Calculated properties

compound; symmetry; case; method; remark; result
rhombohedral La8AsSe4S3; #166; -; HSE; -; density of states within about 0.4 eV of the Fermi energy 0.384 states/eV per atom
D022 InPd3; -; -; SCAN; doubtful: the average over energy may be far from the value at the Fermi level itself, and can even change the other way; density of states within about 0.4 eV of the Fermi energy 0.530 states/eV per atom
tetragonal ordered Mg0.5Zn0.5Pd; #139; neutral V_Pd, 32-atom cell; GGA-PBEsol; -; density of states within about 0.4 eV of the Fermi energy 0.272 states/eV per atom
Mg4Pt2PdZn; C2/m; -; r2SCAN-L; -; density of states within about 0.4 eV of the Fermi energy 0.333 states/eV per atom
Nb3Ru5B2; P4/mbm; -; r2SCAN+rVV10; -; density of states within about 0.4 eV of the Fermi energy 0.253 states/eV per atom
Ru4Co7Ni; P3m1; Pt substituting for Ru (site 4 of 4), 8.33% Pt; optB86b-vdW; -; "density of states within about 0.4 eV of the Fermi energy 1.197 states/eV per atom; near-E_F spin polarization -18.25 %; total magnetic moment per cell 28.27 μB; highest spin magnetic moment among all atomic sites 1.659 μB"
monoclinic Ti6C3N2; #12; B_C (site 1 of 2), 1 in 9; r²SCAN; -; density of states within about 0.4 eV of the Fermi energy 0.347 states/eV per atom
trigonal PtSc6Te2; #157; neutral Pt_Te, 27-atom cell; r²SCAN; -; density of states within about 0.4 eV of the Fermi energy 1.077 states/eV per atom
Ba4BiTeO; P21/m; -; rev-vdW-DF2; -; density of states within about 0.4 eV of the Fermi energy 0.697 states/eV per atom
hexagonal AlPd2Y; #194; neutral Y_Al, 32-atom cell; DFT-LDA; -; density of states within about 0.4 eV of the Fermi energy 0.539 states/eV per atom
trigonal Al2Fe7; #164; neutral V_Fe (next to 8 Fe), 36-atom cell; HSE; -; "density of states within about 0.4 eV of the Fermi energy 0.334 states/eV per atom; near-E_F spin polarization -24.50 %; total magnetic moment per cell 70.9 μB; highest spin magnetic moment among all atomic sites 2.917 μB"
In2GeGa2Te5; Cm; -; DFT-LDA; -; density of states within about 0.4 eV of the Fermi energy 0.363 states/eV per atom
ScTi2Co3; P4/mmm; Ir substituting for Co (13-fold site), 1 in 12; GGA-PBEsol; -; "density of states within about 0.4 eV of the Fermi energy 0.958 states/eV per atom; near-E_F spin polarization 1.31 %; total magnetic moment per cell 0.980 μB; highest spin magnetic moment among all atomic sites 0.428 μB"
rhombohedral Ni3Pt; #166; -; GGA-PBEsol; -; "density of states within about 0.4 eV of the Fermi energy 1.520 states/eV per atom; near-E_F spin polarization -49.37 %; Hill shear modulus 103.8 GPa; polycrystalline Young's modulus (Hill) 271.9 GPa; highest spin magnetic moment among all atomic sites 0.663 μB; ν_VRH 0.310"
hexagonal MoNb2Zr3N6; #187; O_N (site 2 of 3), 16.7% O; GGA-PBEsol; -; density of states within about 0.4 eV of the Fermi energy 0.399 states/eV per atom
La2Au4InGa3; P-4m2; neutral La interstitial, 30-atom cell; GGA-PBEsol; -; density of states within about 0.4 eV of the Fermi energy 0.472 states/eV per atom
trigonal Au2Ni7; #162; neutral V_Au, 27-atom cell; r2SCAN+rVV10; -; "density of states within about 0.4 eV of the Fermi energy 0.984 states/eV per atom; near-E_F spin polarization -68.03 %; total magnetic moment per cell 16.99 μB; highest spin magnetic moment among all atomic sites 0.939 μB"
monoclinic Cu2Ca2Sr; #9; neutral V_Ca (3-fold site), 30-atom cell; HSE; -; density of states within about 0.4 eV of the Fermi energy 0.539 states/eV per atom
hexagonal AlNi2Ti; #194; Tl_Al, 1 in 8; DFT-LDA; -; density of states within about 0.4 eV of the Fermi energy 0.706 states/eV per atom
luzonite Cu3AsS4; -; Te_As, 1 in 5; DFT-LDA; -; density of states within about 0.4 eV of the Fermi energy 0.335 states/eV per atom
GaAl3N2As2; Pm; Sn substituting for Al (site 1 of 3), 1 in 12; GGA-PBEsol; -; density of states within about 0.4 eV of the Fermi energy 0.105 states/eV per atom
trigonal NiRu2Ba3O9; #164; Mn_Ru, 1 in 4; mBEEF; not the ground state; "density of states within about 0.4 eV of the Fermi energy 0.325 states/eV per atom; near-E_F spin polarization 71.12 %; total magnetic moment per cell 15 μB; highest spin magnetic moment among all atomic sites 2.830 μB"
La2Ni3Ga2; P21/m; In substituting for Ga, 1 in 8; r²SCAN; -; density of states within about 0.4 eV of the Fermi energy 0.661 states/eV per atom
tetragonal Cu2NiMn; #119; -; r²SCAN; -; "density of states within about 0.4 eV of the Fermi energy 0.389 states/eV per atom; near-E_F spin polarization -13.62 %; highest spin magnetic moment among all atomic sites 3.814 μB"